Tm4Rh7Ge6 (Im-3m) by r2SCAN meta-GGA => shear modulus of elasticity 89 GPa, E-modulus 224 GPa
Ag2 Cs1 I3 (P2₁) by r2SCAN meta-GGA => K0 14 GPa
Mg11RuW12O48 (P2) by r2SCANh => volume 10.8 Å³ per atom
Cd2 Cu3 Ga1 (R3̄m) by r2SCAN meta-GGA => K0 113 GPa
ordered MgTe₀.₂₅Se₀.₇₅ (R3̄m) by HSE06 hybrid DFT => computed minimum vertical gap between the valence and conduction bands 2.10 eV, bandgap calculated with spin–orbit coupling (SOC) 0.83 eV
Fe1 Ir2 Mg1 (P4/mmm) by r2SCAN meta-GGA => magnetic moment 1.07 μB/atom
Ca1 O2 Zn1 (R3̄m), Au in an interstitial position by r2SCAN, against HSE06's band edges => donor ionization energy 0.45 eV, acceptor ionisation energy (EA − EV) 4.02 eV, distance of the deepest charge transition level from the closer band edge 1.15 eV
Cu3 Mn2 O12 Ta2 (Pn3̄), (100) face by r2SCAN+U => valence band maximum below the vacuum level 6.34 eV
α-GeTe (R3m) by r2SCAN+D4 => E_exf 21.7 meV/Å², E_exf (no vdW term) 11.1 meV/Å²
Ca1 Hf2 N2 (P3m1) by r2SCAN meta-GGA => magnetic moment 0.00 μB/atom
LuY9Co8Al6 (Pm), neutral Y vacancy, Y-rich by r2SCAN meta-GGA => ΔEf 1.23 eV
Cu2 Si2 Zr1 (I4/mmm), H in an interstitial position by r2SCAN meta-GGA => E_bind (single H interstitial) -1.51 eV, partial atomic volume of a single added H atom 3.4 Å³, change in total cell magnetisation on addition of one hydrogen atom 0.00 μ_B
Ni15 Sc6 Si7 (R3̄m) by r2SCAN meta-GGA (remark: the magnetic order is undecided) => magnetic moment 0.03 μB/atom
Dy1 Ni4 Si1 (Cmmm) by r2SCAN meta-GGA => theoretical density 8.91 g/cm3, energy above the convex hull of competing phases -59 meV/atom, DOS at EF 0.58 per eV per atom
Ga3 Ge2 Ni3 (R3̄m) by r2SCAN meta-GGA => volume 14.2 Å³ per atom
B2 Mn1 O6 Zr1 (R3̄) by r2SCAN+U => theoretical density 4.20 g/cm3, energy above the convex hull of competing phases 9 meV/atom